Calculated properties

Task: estimate the LAK on r²SCAN geometries result for an In atom (bonded to 6 O; 2.82 Å from the defect) at interstitial H (charge -1; as H on metal; nearest metals In at 1.9 Å, In at 2.2 Å, In at 2.7 Å, In at 2.8 Å and Ga at 2.9 Å) in amorphous oxide with a metal composition of In:Ga:Zn = 3:2:1 (remark: such values missed their lab check, which had only other elements; a learned potential made the glass; usually not the lowest form at this charge).
Answer: ¹¹⁵In NMR quadrupolar coupling parameter C_Q 199 MHz

Q: What does r²SCAN give for an In atom (bonded to 6 O; 3.55 Å from the defect) at interstitial H (charge -1; as H on metal; nearest metals Ga at 1.6 Å, In at 2.9 Å, In at 3.1 Å, Zn at 3.2 Å and In at 3.3 Å) in amorphous In-Ga-Zn oxide (In:Ga:Zn = 10:1:1) (remark: such values missed their lab check, which had only other elements; a learned potential made the glass; the structure isn't a minimum in HSE06; usually not the lowest form at this charge)?
A: The ¹¹⁵In NMR quadrupolar coupling parameter C_Q is -181 MHz and the quadrupole asymmetry parameter η is 0.25.

Q: What does r²SCAN give for an In atom (bonded to 6 O; 3.72 Å from the defect) at interstitial H (charge +1; as a hydroxyl; nearest metals In at 2.6 Å, In at 2.6 Å, In at 2.9 Å, In at 3.4 Å and In at 3.5 Å) in a-InZnO (In:Zn = 2:1) (remark: such values missed their lab check, which had only other elements; a learned potential made the glass; the sign means little, as η is near 1)?
A: The ¹¹⁵In NMR quadrupolar coupling parameter C_Q is -276 MHz and the quadrupole asymmetry parameter η is 0.91.

Q: What does HSE06 on r²SCAN geometries give for an In atom (bonded to 5 O; 3.73 Å from the defect) at interstitial H (charge -1; as a hydroxyl; nearest metals In at 2.3 Å, In at 2.4 Å, In at 2.7 Å, In at 2.9 Å and In at 2.9 Å) in a-InGaO (In:Ga = 3:1) (remark: such values missed their lab check, which had only other elements; a learned potential made the glass; metals trap two of the electrons, and in HSE06 such forms are almost never as stable as charge +1)?
A: The ¹¹⁵In NMR quadrupolar coupling parameter C_Q is 297 MHz.

Task: estimate the LAK on r²SCAN geometries result for an In atom (bonded to 6 O; 2.82 Å from the defect) at interstitial H (charge -1; as a hydroxyl; nearest metals Zn at 2.2 Å, In at 2.3 Å, In at 2.6 Å, In at 2.8 Å and In at 3.4 Å) in a-InZnO (In:Zn = 5:1) (remark: such values missed their lab check, which had only other elements; a learned potential made the glass; it may ionize in a larger cell; metals trap two of the electrons, and in HSE06 such forms are almost never as stable as charge +1).
Answer: ¹¹⁵In NMR quadrupolar coupling parameter C_Q -213 MHz

Q: What does r²SCAN give for an In atom (bonded to 5 O; to 6 O without the defect; 2.05 Å from the defect) at an O vacancy (charge 0; the missing O was bonded to 2 In and 2 Zn; nearest metals In at 1.7 Å, In at 2.0 Å, Zn at 2.1 Å, Zn at 2.5 Å and In at 3.6 Å) in a-InZnO (In:Zn = 1:1) (remark: such values missed their lab check, which had only other elements; a learned potential made the glass)?
A: The ¹¹⁵In NMR quadrupolar coupling parameter C_Q is 161 MHz and the quadrupole asymmetry parameter η is 0.70.

Task: estimate the HSE06 on r²SCAN geometries result for an In atom (bonded to 6 O at 2.06 to 2.44 Å) in amorphous oxide with a metal composition of In:Ga:Zn = 4:1:1 (no defects, quench #7) (remark: such values missed their lab check, which had only other elements; a learned potential made the glass; the sign means little, as η is near 1).
Answer: ¹¹⁵In NMR quadrupolar coupling parameter C_Q 179 MHz

Task: estimate the LAK on r²SCAN geometries result for an In atom (bonded to 5 O; 3.67 Å from the defect) at an O vacancy holding one H (charge +1; as H on metal; the missing O was bonded to 1 In and 2 Ga; nearest metals Ga at 1.9 Å, Ga at 2.2 Å, In at 2.8 Å, In at 3.4 Å and In at 3.5 Å) in amorphous In-Ga-Zn oxide (In:Ga:Zn = 3:1:1) (remark: such values missed their lab check, which had only other elements; a learned potential made the glass).
Answer: ¹¹⁵In NMR quadrupolar coupling parameter C_Q 65 MHz

Q: What does LAK on r²SCAN geometries give for an In atom (bonded to 6 O; 3.67 Å from the defect) at interstitial H (charge -1; as H on metal; nearest metals In at 1.7 Å, In at 2.2 Å, In at 2.6 Å, In at 2.8 Å and In at 2.9 Å) in amorphous In2O3 (remark: such values missed their lab check, which had only other elements; a learned potential made the glass; usually not the lowest form at this charge)?
A: The ¹¹⁵In NMR quadrupolar coupling parameter C_Q is 112 MHz.

Task: estimate the HSE06 on r²SCAN geometries result for an In atom (bonded to 6 O; 3.87 Å from the defect) (the higher in coupling of 2 such) at an O vacancy with one H 5.5 Å away (charge +1; as H on metal; the missing O was bonded to 1 In and 2 Ga; the metals nearest to the vacant site are Ga at 1.8 Å, Ga at 2.1 Å, In at 2.3 Å, Ga at 2.8 Å and Ga at 3.3 Å) in amorphous oxide with a metal composition of In:Ga:Zn = 2:3:1 (remark: such values missed their lab check, which had only other elements; a learned potential made the glass).
Answer: ¹¹⁵In NMR quadrupolar coupling parameter C_Q 245 MHz

Task: estimate the HSE06 on r²SCAN geometries result for an In atom (with a share of the trapped electrons; neighbours O at 2.21, 2.25, 2.26 and 2.28 Å; nearest metal In at 2.83 Å; 1.59 Å from the defect) at an O vacancy with one H 3.5 Å away (charge -1; as H on metal; the missing O was bonded to 3 In and 1 Ga; the metals nearest to the vacant site are In at 1.6 Å, In at 1.8 Å, In at 2.2 Å, Zn at 3.5 Å and Ga at 3.6 Å) in InGaZnO4 with an amorphous structure (remark: such values missed their lab check, which had only other elements; a learned potential made the glass; metals trap two of the electrons, and in HSE06 such forms are almost never as stable as charge +1).
Answer: ¹¹⁵In NMR quadrupolar coupling parameter C_Q -216 MHz and quadrupole asymmetry parameter η 0.47

Q: What does HSE06 on r²SCAN geometries give for an In atom (bonded to 5 O at 2.04 to 2.23 Å) in a-InGaO (In:Ga = 2:1) (no defects, quench #8) (remark: such values missed their lab check, which had only other elements; a learned potential made the glass)?
A: The ¹¹⁵In NMR quadrupolar coupling parameter C_Q is 315 MHz.

Q: What does LAK on r²SCAN geometries give for an In atom (bonded to 5 O; 3.03 Å from the defect) at interstitial H (charge +1; as a hydroxyl; nearest metals In at 2.6 Å, In at 2.6 Å, Zn at 2.7 Å, Zn at 2.7 Å and In at 3.0 Å) in amorphous oxide with a metal composition of In:Ga:Zn = 5:1:6 (remark: such values missed their lab check, which had only other elements; a learned potential made the glass)?
A: The ¹¹⁵In NMR quadrupolar coupling parameter C_Q is 308 MHz.

Q: What does r²SCAN give for an In atom (bonded to 6 O; 3.94 Å from the defect) at interstitial H (charge -1; as H on metal; nearest metals Zn at 1.7 Å, Zn at 1.8 Å, Zn at 1.9 Å, Ga at 3.5 Å and In at 3.5 Å) in amorphous In-Ga-Zn oxide (In:Ga:Zn = 2:1:3) (remark: such values missed their lab check, which had only other elements; a learned potential made the glass; usually not the lowest form at this charge; includes a lasting rearrangement of the glass)?
A: The ¹¹⁵In NMR quadrupolar coupling parameter C_Q is 174 MHz and the quadrupole asymmetry parameter η is 0.16.

Task: estimate the r²SCAN result for an In atom (bonded to 5 O; to 6 O without the defect; 2.45 Å from the defect) at an O vacancy (charge 0; the missing O was bonded to 2 In and 2 Ga; nearest metals In at 1.9 Å, Ga at 2.1 Å, Ga at 2.2 Å, In at 2.4 Å and Zn at 2.9 Å) in amorphous oxide with a metal composition of In:Ga:Zn = 2:1:2 (remark: such values missed their lab check, which had only other elements; a learned potential made the glass; it may ionize in a larger cell).
Answer: ¹¹⁵In NMR quadrupolar coupling parameter C_Q 240 MHz and quadrupole asymmetry parameter η 0.06

Q: What does HSE06 on r²SCAN geometries give for an In atom (with a share of the trapped electrons; neighbours O at 2.12, 2.14, 2.16, 2.18 and 2.20 Å; nearest metal Ga at 3.04 Å; 2.37 Å from the defect) at an O vacancy (charge 0; the missing O was bonded to 3 In and 1 Ga; nearest metals In at 1.7 Å, In at 2.0 Å, In at 2.4 Å, Ga at 2.4 Å and Ga at 3.4 Å) in a-InGaO (In:Ga = 1:1) (remark: such values missed their lab check, which had only other elements; a learned potential made the glass)?
A: The ¹¹⁵In NMR quadrupolar coupling parameter C_Q is 278 MHz and the quadrupole asymmetry parameter η is 0.20.

Q: What does HSE06 on r²SCAN geometries give for an In atom (bonded to 6 O at 2.04 to 2.46 Å) in a-InGaO (In:Ga = 1:5) (no defects, quench #4) (remark: such values missed their lab check, which had only other elements; a learned potential made the glass)?
A: The ¹¹⁵In NMR quadrupolar coupling parameter C_Q is -294 MHz.